Computed values

We ran r2SCAN+U on Ba2CuO3 (C2/m) and found that its formation energy per atom is -2.23 eV per atom.
We ran AMSET without the carriers' screening of phonons (r2SCAN's bands fitted to HSE06's, with spin-orbit coupling) on marcasite-type OsTe2 (temperature: 300, bands: hse06, carriers: electrons, doping: 19) and found that its S (AMSET, ne = 10¹⁹ cm⁻³, T = 300 K) is -237 μV/K, its AMSET-calculated power factor (PF) at 300 K, maximised over electron concentration is 12.6 μW/(cm K²), its peak n-type thermoelectric power factor S²σ at 300 K along the most favorable axis, from AMSET is 15.3 μW/(cm K²), its thermoelectric power factor (PF) anisotropy ratio, best/worst axis, with electron doping optimised for the best axis (AMSET, T = 300 K) is 1.9 and its peak dimensionless figure of merit for electron carriers at 300 K with an assumed phonon thermal conductivity κph is 0.30.
When GaS (R-3m, #166) is calculated with TASK, the calculated TASK lowest direct band gap minus fundamental band gap is 0.14 eV.
When Ac2BiO2 (Cmce, #64) (temperature: 300, bands: hse06) is calculated with Boltzmann transport at a constant relaxation time (r2SCAN's bands fitted to HSE06's, with spin-orbit coupling), the S (undoped, T = 300 K) is 250 μV/K.
When ErZr2TaRu4(101) surface (P4/mmm, #123) is calculated with r2SCAN meta-GGA, the surface formation energy is 2.37 J/m².
We ran r2SCAN meta-GGA on Mg2Zr7O16 (P-1) and found that its volume is 11.7 Å³ per atom.
We ran HSE06 hybrid DFT on MoTeSe (Pbca) and found that its net magnetic moment μ is 0.00 Bohr magnetons per atom.
When MgSc2S4 thiospinel is calculated with r2SCAN meta-GGA, the net magnetic moment μ is 0.00 Bohr magnetons per atom.
When CuAl5S8 thiospinel (temperature: 300) is calculated with Boltzmann equation in the hybrid HSE06, the average κL at 300 K (HSE06, BTE) is 7.70 W/(m K), the HSE06-BTE phonon thermal conductivity at 300 K, minimised over all directions is 7.70 W/(m K), the κL,max/κL,min at 300 K (HSE06, BTE) is 1.00, the average fractional linewidth Γ/ω at T = 300 K from the HSE06 phonon BTE is 1.62 % and the relative coherence contribution to the lattice thermal conductivity at 300 K (BTE, HSE06) is 5.62 %.
We ran r2SCAN+U on MgTiO3 (C2/m, #12) and found that its mass per unit volume is 3.68 g/cm³. In experiments on MgTiO3 (R-3), the density is 4 g/cm³.
We ran r2SCAN+rVV10 on K2LiAlH6 (Fm-3m, #225) and found that its mass per unit volume is 1.70 g/cm³, its energy relative to competing phases is -23 meV/atom and its energy of cohesion is 2.50 eV per atom. In experiments on K2LiAlH6 (R-3m), the density is 1.571 g/cm³.
When ordered CdSb0.5As1.5 (C2, #5) is calculated with r2SCAN+rVV10, the bulk modulus B is 42 GPa.